DFT results

## TiAg4(100) surface (space group I4/m), d_slab = 6.4 Å
r2SCAN+SOC results
remark: doubtful: it includes the strain energy of another functional's geometry
surface energy σ: 1.64 J m⁻²

## HfTi3As2P2 (space group P3m1), (11-20) surface, 8.9 Å film
DFT (r2SCAN) results
electron work function: 4.21 eV

## Sc10In3Te3 (space group P-62m), substitutional Al on the In site (Al_In), 1/6 substitution
r2SCAN+SOC results
remark: doubtful: it includes the strain energy of another functional's geometry
substitution energy: 0.25 eV

## Ca4Au5Si3 (space group Cm), neutral Au vacancy (site 3 of 5), 36-atom cell
DFT (PBEsol) results
remark: doubtful: the average over energy may be far from the value at the Fermi level itself, and can even change the other way
electronic density of states near the Fermi level (within about 0.4 eV): 0.354 states/eV per atom

## Ti2Si3 (space group Fmmm), substitutional As on the Si site (As_Si) (site 1 of 2), 1/18 substitution
r2SCAN+SOC results
substitution energy: -0.02 eV

## kesterite-type Cu2ZnSnSe4, substitutional Na on the Cu site (Na_Cu) (site 2 of 2), 1/10 substitution
optB88-vdW results
substitution energy: -1.20 eV

## Pb3O4 (space group P42/mbc), substitutional Ag on the Pb site (Ag_Pb) (3-fold site), 1/12 substitution
N12 results
total spin magnetic moment of the cell: 1 μB
highest spin magnetic moment among all atomic sites: 0.341 μB

## SrMg2Zn2(100) surface (space group I4/mmm), d_slab = 11.0 Å
hybrid DFT (HSE06) results
electron work function: 3.28 eV

## Mo2GaC MAX phase, substitutional Cr on the Ga site (Cr_Ga), 1/8 substitution
PET-OMat-S (machine-learned potential) results
substitution energy: 1.22 eV

## Sn3Pt2S8Se2 (space group P3m1)
rev-vdW-DF2 results
calculated widest DOS gap near the Fermi level EF: 0.358 eV
calculated ε(lowest unoccupied) − ε(highest occupied): 0.358 eV

## ordered AgSe0.5S1.5 (space group Cc)
hybrid DFT (HSE06) results
volume: 23.2 Å³ per atom

## HfZrSn2Se8 (space group P-3m1), P substituting for Se (site 2 of 4), 1 in 24
HSE06+D3(BJ) results
remark: doubtful: a hybrid seldom loses a moment, so this one has probably kept a false state from its start
calculated widest DOS gap near the Fermi level EF: 0.829 eV
calculated ε(lowest unoccupied) − ε(highest occupied): 0.000 eV
total spin magnetic moment of the cell: 0.000 μB
highest spin magnetic moment among all atomic sites: 0.001 μB

## Al3NP2 (space group Imm2), Zn substituting for Al (next to 2 N), 1 in 27
DFT (r2SCAN) results
unit cell dimension a: 3.566 angstrom
b-axis lattice constant: 10.92 angstrom
unit-cell parameter c: 5.093 angstrom
mean distance between the dopant and its 2 nearest neighbours: 2.247 angstrom
per-atom volume change ΔV/V0: 0.104 %

## KVSe2(11-20) surface (space group P63/mmc), d_slab = 6.9 Å
optPBE-vdW results
remark: doubtful: it includes the strain energy of another functional's geometry
surface energy σ: 0.48 J m⁻²

## Ga3Al4N7 (space group C2/m), neutral Al vacancy (site 2 of 2), 42-atom cell, from the pure elements
DFT (PBEsol) results
formation energy: 7.14 eV

## Ni6SbTe2(100) surface (space group I4mm), d_slab = 5.6 Å
hybrid DFT (HSE06) results
remark: doubtful: it includes the strain energy of another functional's geometry
surface energy σ: 1.10 J m⁻²